HSE06 ΔSCF on r²SCAN+rVV10 geometries gives an F atom (bonded to Sn; accepting an H bond from O; one of 2 alike) of intact adsorbed SnF4 on hydroxylated α-cristobalite SiO<sub>2</sub>(101) (single silanols, 4.9 OH/nm²) (coverage 0.61 per nm²) (remark: its lab check passed, but had no case like this) a core-level F 1s binding energy (from the vacuum level of the adsorbate-free surface, calibrated to one measured line) of 690.93 eV.
HSE06 ΔSCF on r²SCAN+rVV10 geometries predicts that an F atom (bonded to Al of the surface; accepting an H bond from O; one of 2 alike) of reacted ClF3 (split into ClFO (with O from the slab, with no bond to the surface) and 2 × F (on Al)) on Al<sub>2</sub>O<sub>3</sub> (amorphous, 7.2 surface OH per nm²) (coverage 0.90 per nm²) (remark: its lab check passed, but had no case like this; one small patch, and a learned potential made the glass; the surface is metastable, as it has a lower form; other products may be lower) has a core-level F 1s binding energy (from the vacuum level of the adsorbate-free surface, calibrated to one measured line) of 688.84 eV.